Computed values

FeGa4 in P4/mmm, (001) surface by r2SCAN meta-GGA => vacuum work function 4.19 eV
Li2BeGeSe4 in I-4 by r2SCAN+rVV10 => volume per atom 21.3 Å3/atom